Relaxed structures from a DFT study of Al on Si's site next to B on C's site in SiC (P63mc)

They can include metastable forms and reference structures, such as a clean host or a free molecule. Learned potentials proposed many of the starting structures, and made any amorphous part.

A periodic cell (AlBC199Si199, charge -1, net moment 1 μB), relaxed in HSE06:
400
Lattice="15.3638 0 0 -7.6819 13.3055 0 0 0 20.1123" pbc="T T T"
Si 3.07 0.007 0.003
Si 6.146 0.003 0
Si 9.217 0.003 0
Si 12.293 0.007 0.003
Si 7.682 2.665 -0.001
Si 0 5.316 0
Si 6.146 5.327 -0.002
Si 9.217 5.327 -0.002
Si -4.611 7.987 0
Si -1.537 7.982 0
Si 1.536 7.982 0
Si 4.61 7.987 0
Si 7.682 7.991 0.001
Si -3.074 10.648 0.002
Si 0 10.645 0.001
Si 3.074 10.648 0.002
Si -6.149 10.655 0.003
Si 6.148 10.655 0.003
C 1.621 2.696 1.848
C 13.743 2.696 1.848
B 7.682 13.159 1.834
C 3.119 0.003 1.89
C 6.159 0 1.885
C 9.205 0 1.885
C 12.245 0.003 1.89
C 4.631 2.665 1.884
C 7.682 2.665 1.885
C 10.733 2.665 1.884
C 0 5.314 1.885
C 3.082 5.334 1.883
C 6.148 5.327 1.884
C 9.215 5.327 1.884
C 12.281 5.334 1.883
C -4.606 7.979 1.885
C -1.535 7.98 1.886
C 1.535 7.98 1.886
C 4.605 7.979 1.885
C 7.682 7.99 1.887
C -6.126 10.623 1.89
C -3.066 10.642 1.888
C 0 10.642 1.886
C 3.066 10.642 1.888
C 6.126 10.623 1.89
Al 0 1.846 2.544
Si 3.087 1.782 2.507
Si 6.152 1.776 2.512
Si 9.211 1.776 2.512
Si 12.277 1.782 2.507
Si -1.552 4.427 2.504
Si 1.552 4.427 2.504
Si 4.613 4.436 2.51
Si 7.682 4.438 2.512
Si 10.75 4.436 2.51
Si -3.074 7.095 2.513
Si 0 7.086 2.512
Si 3.073 7.095 2.513
Si 6.146 7.1 2.513
Si 9.217 7.1 2.513
Si -4.601 9.748 2.516
Si 4.601 9.748 2.516
Si -1.534 9.753 2.514
Si 1.534 9.753 2.514
Si 7.682 9.769 2.518
Si -3.054 12.421 2.515
Si 0 12.417 2.514
Si 3.054 12.421 2.515
Si -6.082 12.409 2.55
Si 6.081 12.409 2.55
C 3.076 1.771 4.409
C 6.148 1.773 4.407
C 9.216 1.773 4.407
C 12.288 1.771 4.409
C -1.539 4.427 4.404
C 1.538 4.427 4.404
C 4.611 4.434 4.405
C 7.682 4.435 4.406
C 10.753 4.434 4.405
C -3.072 7.092 4.407
C 0 7.091 4.406
C 3.072 7.092 4.407
C 6.146 7.097 4.407
C 9.218 7.097 4.407
C -4.605 9.751 4.41
C -1.535 9.753 4.407
C 1.534 9.753 4.407
C 4.604 9.751 4.41
C 7.682 9.762 4.413
C -6.122 12.407 4.444
C -3.065 12.416 4.41
C 0 12.416 4.408
C 3.065 12.416 4.41
C 6.122 12.407 4.444
C 0 1.767 4.504
Si 3.081 -0.001 5.038
Si 6.147 -0.001 5.028
Si 9.216 -0.001 5.028
Si 12.283 -0.001 5.038
Si 1.532 2.649 5.04
Si 13.832 2.649 5.04
Si 4.607 2.659 5.026
Si 7.682 2.661 5.026
Si 10.756 2.659 5.026
Si -3.07 5.315 5.024
Si 0 5.311 5.02
Si 3.07 5.315 5.024
Si 6.145 5.322 5.025
Si 9.219 5.322 5.025
Si -4.607 7.98 5.028
Si -1.535 7.978 5.025
Si 1.535 7.978 5.025
Si 4.607 7.98 5.028
Si 7.682 7.987 5.027
Si -6.139 10.642 5.038
Si -3.071 10.643 5.027
Si 0 10.642 5.027
Si 3.07 10.643 5.027
Si 6.139 10.642 5.038
Si 7.682 13.301 5.031
C 3.079 0.001 6.925
C 6.147 0 6.916
C 9.217 0 6.916
C 12.285 0.001 6.925
C 1.546 2.663 6.931
C 4.612 2.661 6.916
C 7.682 2.661 6.915
C 10.752 2.661 6.916
C 13.818 2.663 6.931
C 0 5.318 6.912
C 3.074 5.32 6.914
C 6.146 5.322 6.914
C 9.218 5.322 6.914
C 12.29 5.32 6.914
C -4.609 7.98 6.916
C -1.536 7.981 6.914
C 1.536 7.981 6.914
C 4.609 7.98 6.916
C 7.682 7.981 6.916
C -3.072 10.642 6.916
C 0 10.643 6.915
C 3.071 10.642 6.916
C 6.144 10.637 6.925
C 9.22 10.637 6.925
C 7.682 13.291 6.93
Si 1.535 0.884 7.545
Si 4.611 0.888 7.546
Si 7.682 0.887 7.543
Si 10.753 0.888 7.546
Si 13.829 0.884 7.545
Si 0 3.543 7.543
Si 3.075 3.547 7.548
Si 6.146 3.548 7.541
Si 9.218 3.548 7.541
Si 12.288 3.547 7.548
Si -1.536 6.205 7.539
Si 1.536 6.205 7.539
Si 4.608 6.207 7.541
Si 7.682 6.208 7.541
Si 10.756 6.207 7.541
Si -3.072 8.868 7.541
Si 0 8.868 7.541
Si 3.072 8.868 7.541
Si 6.145 8.867 7.546
Si 9.219 8.867 7.546
Si -4.609 11.53 7.545
Si -1.536 11.531 7.542
Si 1.536 11.531 7.542
Si 4.609 11.53 7.545
Si 7.682 11.526 7.55
C 1.537 0.886 9.439
C 4.611 0.888 9.438
C 7.682 0.888 9.435
C 10.752 0.888 9.438
C 13.827 0.886 9.439
C 0 3.548 9.437
C 3.076 3.549 9.44
C 6.146 3.549 9.435
C 9.217 3.549 9.435
C 12.287 3.549 9.44
C -1.537 6.208 9.433
C 1.536 6.208 9.433
C 4.609 6.209 9.434
C 7.682 6.209 9.434
C 10.754 6.209 9.434
C -3.073 8.869 9.434
C 0 8.87 9.434
C 3.072 8.869 9.434
C 6.145 8.867 9.438
C 9.218 8.867 9.438
C -4.608 11.53 9.437
C -1.536 11.531 9.435
C 1.536 11.531 9.435
C 4.608 11.53 9.438
C 7.682 11.526 9.442
Si 3.073 0 10.056
Si 6.146 0 10.056
Si 9.217 0 10.056
Si 12.29 0 10.056
Si -1.537 2.661 10.055
Si 1.537 2.661 10.055
Si 4.611 2.662 10.057
Si 7.682 2.662 10.055
Si 10.753 2.662 10.057
Si -3.074 5.322 10.055
Si 0 5.321 10.054
Si 3.073 5.322 10.055
Si 6.146 5.322 10.055
Si 9.218 5.322 10.055
Si -4.609 7.982 10.055
Si -1.536 7.982 10.054
Si 1.536 7.982 10.054
Si 4.609 7.982 10.055
Si 7.682 7.982 10.057
Si -6.145 10.642 10.057
Si -3.072 10.644 10.055
Si 0 10.644 10.055
Si 3.072 10.644 10.055
Si 6.145 10.642 10.057
Si -7.682 13.304 10.056
C 0 0 11.941
C 3.074 0 11.941
C 6.147 0 11.941
C 9.217 0 11.941
C 12.29 0 11.941
C -1.537 2.662 11.941
C 1.537 2.662 11.941
C 4.611 2.662 11.942
C 7.682 2.662 11.941
C 10.753 2.662 11.942
C -3.073 5.324 11.941
C 0 5.324 11.939
C 3.073 5.324 11.941
C 6.146 5.323 11.941
C 9.218 5.323 11.941
C -4.609 7.983 11.941
C -1.536 7.984 11.94
C 1.536 7.984 11.94
C 4.609 7.983 11.941
C 7.682 7.983 11.942
C -6.145 10.644 11.942
C -3.072 10.644 11.941
C 0 10.644 11.941
C 3.071 10.644 11.941
C 6.144 10.644 11.942
Si 0 1.775 12.568
Si 3.073 1.775 12.569
Si 6.146 1.774 12.57
Si 9.218 1.774 12.57
Si 12.29 1.775 12.569
Si -1.536 4.437 12.568
Si 1.536 4.437 12.568
Si 4.609 4.436 12.57
Si 7.682 4.436 12.57
Si 10.754 4.436 12.57
Si -3.073 7.098 12.57
Si 0 7.097 12.57
Si 3.072 7.098 12.57
Si 6.145 7.097 12.571
Si 9.218 7.097 12.571
Si -4.608 9.758 12.569
Si -1.536 9.758 12.57
Si 1.536 9.758 12.57
Si 4.608 9.758 12.569
Si 7.682 9.758 12.57
Si -6.145 12.419 12.569
Si -3.072 12.418 12.569
Si 0 12.419 12.57
Si 3.071 12.418 12.569
Si 6.145 12.419 12.569
C 0 1.777 14.456
C 3.074 1.776 14.458
C 6.146 1.775 14.46
C 9.217 1.775 14.46
C 12.29 1.776 14.458
C -1.537 4.44 14.457
C 1.536 4.44 14.457
C 4.609 4.437 14.46
C 7.682 4.437 14.461
C 10.754 4.437 14.46
C -3.073 7.1 14.46
C 0 7.099 14.461
C 3.073 7.1 14.46
C 6.145 7.099 14.462
C 9.218 7.099 14.462
C -4.607 9.758 14.459
C -1.536 9.759 14.462
C 1.536 9.759 14.462
C 4.607 9.758 14.459
C 7.682 9.759 14.46
C -6.145 12.42 14.458
C -3.071 12.419 14.458
C 0 12.419 14.461
C 3.07 12.419 14.458
C 6.144 12.42 14.458
Si 0 0.003 15.079
Si 3.075 0.001 15.078
Si 6.146 0.001 15.083
Si 9.218 0.001 15.083
Si 12.288 0.001 15.078
Si -1.536 2.666 15.077
Si 1.536 2.666 15.077
Si 4.61 2.662 15.081
Si 7.682 2.662 15.083
Si 10.754 2.662 15.081
Si -3.073 5.326 15.081
Si 0 5.324 15.082
Si 3.072 5.326 15.081
Si 6.145 5.324 15.083
Si 9.218 5.324 15.083
Si -4.609 7.986 15.084
Si -1.536 7.985 15.084
Si 1.536 7.985 15.084
Si 4.609 7.986 15.084
Si 7.682 7.986 15.084
Si -6.143 10.646 15.079
Si -3.072 10.646 15.084
Si 0 10.646 15.084
Si 3.072 10.646 15.084
Si 6.143 10.646 15.079
C 0 0.005 16.959
C 3.078 0.001 16.958
C 6.146 0.002 16.968
C 9.217 0.002 16.968
C 12.285 0.001 16.958
C -1.539 2.67 16.956
C 1.538 2.67 16.956
C 4.612 2.663 16.963
C 7.682 2.664 16.967
C 10.752 2.663 16.963
C -3.074 5.328 16.963
C 0 5.325 16.966
C 3.074 5.328 16.963
C 6.146 5.326 16.967
C 9.217 5.326 16.967
C -4.609 7.987 16.968
C -1.537 7.986 16.969
C 1.536 7.986 16.969
C 4.609 7.987 16.968
C 7.682 7.987 16.968
C -6.142 10.646 16.96
C -3.072 10.647 16.969
C 0 10.646 16.97
C 3.072 10.647 16.969
C 6.141 10.646 16.96
Si 1.545 0.896 17.581
Si 4.61 0.89 17.598
Si 7.682 0.89 17.598
Si 10.754 0.89 17.598
Si 13.818 0.896 17.581
Si 0 3.549 17.597
Si 3.077 3.553 17.591
Si 6.146 3.551 17.597
Si 9.218 3.551 17.597
Si 12.287 3.553 17.591
Si -1.537 6.21 17.598
Si 1.536 6.21 17.598
Si 4.609 6.213 17.597
Si 7.682 6.214 17.599
Si 10.754 6.213 17.597
Si -3.073 8.873 17.6
Si 0 8.872 17.6
Si 3.073 8.873 17.6
Si 6.145 8.876 17.599
Si 9.218 8.876 17.599
Si -4.61 11.536 17.598
Si -1.537 11.534 17.6
Si 1.536 11.534 17.6
Si 4.61 11.536 17.598
Si 7.682 11.529 17.583
C 1.556 0.903 19.452
C 4.613 0.89 19.488
C 7.682 0.89 19.488
C 10.751 0.89 19.488
C 13.807 0.903 19.452
C 0 3.547 19.486
C 3.084 3.558 19.471
C 6.148 3.553 19.487
C 9.215 3.553 19.487
C 12.279 3.558 19.471
C -1.537 6.21 19.489
C 1.537 6.21 19.489
C 4.611 6.215 19.487
C 7.682 6.216 19.489
C 10.752 6.215 19.487
C -3.072 8.873 19.491
C 0 8.871 19.491
C 3.072 8.873 19.491
C 6.144 8.876 19.49
C 9.219 8.876 19.49
C -4.608 11.536 19.489
C -1.536 11.533 19.491
C 1.535 11.533 19.49
C 4.608 11.536 19.489
C 7.682 11.52 19.458
Si 0 0.023 20.044
Si 1.551 2.666 20.108
Si 4.611 2.666 20.11
Si 10.752 2.666 20.11
Si 13.813 2.666 20.108
Si 3.077 5.324 20.109
Si 12.287 5.324 20.109

A periodic cell (AlBC199Si199, charge +4), relaxed in DD-r2SCAN (15.1% exact exchange):
400
Lattice="15.3472 0 0 -7.6736 13.291 0 0 0 20.0951" pbc="T T T"
Si 3.069 0 0.002
Si 6.139 -0.001 0.002
Si 9.209 -0.001 0
Si 12.276 -0.001 0
Si 15.345 -0.001 0.002
Si -1.537 2.659 0.001
Si 1.535 2.66 0.002
Si 4.603 2.66 0.002
Si 7.674 2.659 0.001
Si 10.742 2.659 0
Si -3.07 5.317 0
Si 0 5.319 0
Si 3.069 5.32 0
Si 6.138 5.319 0
Si 9.208 5.317 0
Si -4.605 7.973 0.001
Si -1.534 7.974 0
Si 1.535 7.975 -0.001
Si 4.603 7.975 -0.001
Si 7.671 7.974 0
Si -3.068 10.633 0.002
Si 0.002 10.632 0
Si 3.069 10.632 -0.001
Si 6.136 10.632 0
Si 9.206 10.633 0.002
C 0.001 0 1.89
C 3.069 0 1.892
C 6.136 0 1.89
C 9.208 0 1.884
C 12.277 0 1.884
C -1.536 2.659 1.884
C 1.536 2.657 1.89
C 4.602 2.657 1.89
C 7.673 2.659 1.884
C 10.742 2.659 1.883
C -3.07 5.317 1.883
C -0.001 5.317 1.884
C 3.069 5.317 1.884
C 6.138 5.317 1.884
C 9.208 5.317 1.883
C -4.605 7.975 1.884
C -1.535 7.975 1.884
C 1.534 7.975 1.883
C 4.604 7.975 1.883
C 7.673 7.975 1.884
C -6.139 10.635 1.89
C -3.07 10.635 1.89
C 0 10.633 1.884
C 3.069 10.633 1.883
C 6.138 10.633 1.884
Si -0.004 1.775 2.506
Si 3.069 1.772 2.508
Si 6.142 1.775 2.506
Si 9.209 1.773 2.508
Si 12.275 1.773 2.508
Si -1.536 4.432 2.508
Si 1.534 4.435 2.506
Si 4.604 4.435 2.506
Si 7.674 4.432 2.508
Si 10.742 4.431 2.508
Si -3.069 7.087 2.508
Si 0 7.089 2.508
Si 3.069 7.091 2.507
Si 6.137 7.089 2.508
Si 9.207 7.087 2.508
Si -4.605 9.743 2.506
Si -1.532 9.745 2.506
Si 1.536 9.746 2.507
Si 4.602 9.746 2.507
Si 7.67 9.745 2.506
Si -6.139 12.406 2.508
Si -3.07 12.406 2.508
Si 0.003 12.404 2.506
Si 3.069 12.404 2.508
Si 6.135 12.404 2.506
C -0.002 1.774 4.402
C 3.069 1.768 4.427
C 6.14 1.774 4.402
C 9.208 1.772 4.401
C 12.276 1.772 4.401
C -1.535 4.431 4.401
C 1.535 4.432 4.401
C 4.603 4.433 4.401
C 7.673 4.431 4.401
C 10.742 4.431 4.401
C -3.07 7.088 4.401
C 0 7.089 4.401
C 3.069 7.09 4.4
C 6.138 7.089 4.401
C 9.207 7.088 4.401
C -4.605 9.745 4.402
C -1.533 9.747 4.401
C 1.535 9.747 4.4
C 4.603 9.747 4.4
C 7.671 9.747 4.401
C -6.136 12.408 4.427
C -3.074 12.408 4.427
C 0.001 12.404 4.401
C 3.069 12.405 4.401
C 6.137 12.404 4.401
Si 3.069 0 4.988
Si 6.152 0.004 5.004
Si 9.212 0.002 5.015
Si 12.273 0.002 5.015
Si 15.333 0.004 5.004
Si 1.524 2.668 5.004
Si 4.614 2.668 5.004
Si 7.68 2.663 5.014
Si 10.742 2.66 5.017
Si 13.805 2.663 5.014
Si -0.004 5.319 5.015
Si 3.069 5.322 5.013
Si 6.142 5.319 5.015
Si 9.209 5.316 5.017
Si 12.276 5.316 5.017
Si -1.535 7.971 5.015
Si 1.535 7.975 5.016
Si 4.603 7.975 5.016
Si 7.672 7.971 5.015
Si 10.742 7.967 5.014
Si -3.067 10.619 5.004
Si 0.004 10.63 5.013
Si 3.069 10.633 5.016
Si 6.133 10.63 5.013
Si 9.204 10.619 5.004
C 9.21 0 6.906
C 12.275 0 6.906
C 1.53 2.672 6.902
C 4.607 2.672 6.903
C 7.675 2.66 6.904
C 10.742 2.659 6.906
C 13.81 2.66 6.904
C -3.07 5.317 6.906
C -0.001 5.319 6.906
C 3.069 5.32 6.902
C 6.139 5.319 6.906
C 9.208 5.317 6.906
C -1.534 7.973 6.906
C 1.535 7.975 6.905
C 4.603 7.975 6.905
C 7.671 7.973 6.906
C 10.742 7.972 6.904
C -3.06 10.623 6.903
C 0.002 10.632 6.902
C 3.069 10.632 6.905
C 6.135 10.631 6.902
C 9.198 10.623 6.903
C -1.521 13.288 6.903
C 7.659 13.288 6.903
C 3.069 0 7.059
Si 1.452 0.934 7.483
Si 4.686 0.934 7.483
Si 7.693 0.894 7.527
Si 10.742 0.89 7.53
Si 13.792 0.894 7.527
Si 9.212 3.547 7.531
Si 12.273 3.547 7.531
Si -0.017 3.558 7.527
Si 3.069 3.564 7.52
Si 6.155 3.558 7.527
Si -1.538 6.201 7.529
Si 1.533 6.208 7.529
Si 4.605 6.208 7.529
Si 7.676 6.201 7.529
Si 10.742 6.198 7.531
Si -3.067 8.84 7.527
Si 9.205 8.84 7.527
Si 0.003 8.857 7.529
Si 3.069 8.861 7.53
Si 6.135 8.857 7.529
Si -4.605 11.424 7.483
Si -1.519 11.51 7.52
Si 1.539 11.518 7.529
Si 4.599 11.518 7.529
Si 7.656 11.51 7.52
B 3.069 0 8.783
C 1.641 0.825 9.415
C 4.497 0.825 9.415
C 7.651 0.886 9.422
C 10.742 0.887 9.423
C 13.834 0.886 9.422
C 0.011 3.526 9.422
C 6.127 3.526 9.422
C 9.204 3.543 9.425
C 12.281 3.543 9.425
C 3.069 3.555 9.412
C -1.536 6.202 9.423
C 1.533 6.203 9.423
C 4.604 6.203 9.423
C 7.674 6.202 9.423
C 10.742 6.207 9.425
C -3.08 8.881 9.422
C -0.001 8.861 9.423
C 3.069 8.861 9.424
C 6.139 8.861 9.423
C 9.218 8.881 9.422
C -1.527 11.514 9.412
C 1.534 11.52 9.423
C 4.603 11.52 9.423
C 7.664 11.514 9.412
C -4.605 11.643 9.415
Si -1.535 2.659 10.045
Si 1.56 2.664 10.012
Si 4.578 2.664 10.012
Si 7.673 2.659 10.045
Si 10.742 2.66 10.046
Si -3.071 5.316 10.046
Si 0.002 5.317 10.039
Si 3.069 5.334 10.04
Si 6.136 5.317 10.039
Si 9.209 5.316 10.046
Si -4.605 7.975 10.045
Si -1.533 7.977 10.039
Si 1.536 7.976 10.043
Si 4.602 7.976 10.043
Si 7.671 7.977 10.039
Si 0.014 10.625 10.04
Si 3.069 10.631 10.043
Si 6.124 10.625 10.04
Si -3.053 10.653 10.012
Si 9.19 10.653 10.012
Si -1.543 13.267 10.012
Si 1.533 13.289 10.039
Si 4.604 13.289 10.039
Si 7.681 13.267 10.012
Al 3.068 0.001 10.776
C 0.01 0.012 11.909
C 6.128 0.012 11.909
C 9.208 0.007 11.924
C 12.277 0.007 11.924
C 1.529 2.643 11.909
C 4.609 2.644 11.909
C -1.533 2.658 11.929
C 7.671 2.658 11.929
C 10.742 2.66 11.929
C -0.006 5.313 11.924
C 3.069 5.317 11.926
C 6.144 5.313 11.924
C 9.209 5.316 11.929
C 12.276 5.316 11.929
C -4.605 7.977 11.929
C -1.541 7.972 11.924
C 1.533 7.975 11.928
C 4.604 7.975 11.928
C 7.679 7.972 11.924
C -6.124 10.636 11.909
C -3.086 10.636 11.909
C -0.001 10.633 11.926
C 3.069 10.634 11.928
C 6.138 10.633 11.926
Si -0.02 1.784 12.575
Si 6.157 1.784 12.575
Si 9.213 1.778 12.565
Si 12.272 1.778 12.565
Si -1.543 4.432 12.565
Si 7.681 4.432 12.565
Si 10.742 4.431 12.564
Si 1.529 4.468 12.568
Si 4.609 4.468 12.568
Si -3.072 7.082 12.565
Si 0.004 7.092 12.564
Si 3.069 7.098 12.564
Si 6.133 7.092 12.564
Si 9.21 7.082 12.565
Si -4.605 9.725 12.575
Si -1.506 9.724 12.568
Si 1.542 9.743 12.564
Si 4.596 9.743 12.564
Si 7.644 9.724 12.568
Si 0.034 12.391 12.568
Si 3.069 12.4 12.565
Si 6.104 12.391 12.568
Si 3.069 1.993 12.655
Si -6.331 12.295 12.655
Si -2.879 12.295 12.655
C 9.208 1.773 14.449
C 12.277 1.773 14.449
C -1.536 4.431 14.449
C 1.534 4.429 14.447
C 4.604 4.429 14.447
C 7.674 4.431 14.449
C 10.742 4.431 14.449
C -3.07 7.088 14.449
C -0.001 7.089 14.448
C 3.069 7.088 14.448
C 6.138 7.089 14.448
C 9.208 7.088 14.449
C -1.537 9.748 14.447
C 1.533 9.748 14.448
C 4.604 9.748 14.448
C 7.675 9.748 14.447
C -0.002 12.407 14.447
C 3.069 12.405 14.448
C 6.14 12.407 14.447
C -0.002 1.773 14.451
C 3.069 1.775 14.459
C 6.14 1.773 14.451
C -4.605 9.745 14.451
C -6.142 12.404 14.459
C -3.068 12.404 14.459
Si 3.069 0 15.085
Si 6.162 0.015 15.096
Si 9.214 0.005 15.079
Si 12.271 0.005 15.079
Si 15.323 0.015 15.096
Si 1.509 2.672 15.096
Si 4.629 2.672 15.096
Si 7.685 2.665 15.081
Si 10.742 2.662 15.078
Si 13.8 2.665 15.081
Si -0.008 5.32 15.079
Si 3.069 5.322 15.081
Si 6.146 5.32 15.079
Si 9.21 5.315 15.078
Si 12.274 5.315 15.078
Si -1.536 7.967 15.079
Si 1.534 7.975 15.078
Si 4.603 7.975 15.078
Si 7.674 7.967 15.079
Si 10.742 7.961 15.081
Si -3.071 10.605 15.096
Si 0.004 10.63 15.081
Si 3.069 10.633 15.078
Si 6.133 10.63 15.081
Si 9.209 10.605 15.096
C 3.069 0 16.947
C 0 0 16.96
C 6.138 0 16.96
C 9.207 0 16.955
C 12.278 0 16.955
C -1.535 2.658 16.957
C 1.534 2.658 16.96
C 4.603 2.658 16.96
C 7.673 2.658 16.957
C 10.742 2.658 16.956
C -3.07 5.317 16.956
C 0 5.316 16.955
C 3.069 5.316 16.955
C 6.138 5.317 16.955
C 9.208 5.317 16.956
C -4.605 7.975 16.957
C -1.535 7.976 16.955
C 1.534 7.975 16.954
C 4.603 7.975 16.954
C 7.673 7.976 16.955
C -6.139 10.634 16.96
C -3.07 10.634 16.96
C -0.001 10.633 16.955
C 3.069 10.633 16.954
C 6.139 10.633 16.955
Si 1.531 0.888 17.593
Si 4.606 0.888 17.593
Si 7.679 0.889 17.592
Si 10.742 0.888 17.588
Si 13.806 0.889 17.592
Si -0.006 3.548 17.592
Si 6.143 3.548 17.592
Si 9.21 3.546 17.589
Si 12.275 3.546 17.589
Si 3.069 3.55 17.592
Si -1.536 6.202 17.588
Si 1.533 6.205 17.588
Si 4.604 6.205 17.588
Si 7.674 6.202 17.588
Si 10.742 6.2 17.589
Si -3.069 8.855 17.592
Si 0.001 8.859 17.588
Si 3.069 8.861 17.587
Si 6.137 8.859 17.588
Si 9.207 8.855 17.592
Si -4.605 11.516 17.593
Si -1.531 11.517 17.592
Si 1.536 11.519 17.588
Si 4.601 11.519 17.588
Si 7.668 11.517 17.592
C 1.535 0.886 19.476
C 4.602 0.886 19.476
C 7.672 0.886 19.477
C 10.742 0.886 19.474
C 13.813 0.886 19.477
C 0 3.544 19.477
C 3.069 3.545 19.476
C 6.137 3.544 19.477
C 9.208 3.545 19.474
C 12.277 3.545 19.474
C -1.535 6.203 19.474
C 1.534 6.203 19.473
C 4.603 6.203 19.473
C 7.673 6.203 19.474
C 10.742 6.203 19.474
C -3.07 8.862 19.477
C -0.001 8.861 19.473
C 3.069 8.861 19.473
C 6.138 8.861 19.474
C 9.208 8.862 19.477
C -4.605 11.521 19.476
C -1.535 11.519 19.476
C 1.534 11.519 19.474
C 4.604 11.519 19.474
C 7.673 11.519 19.476
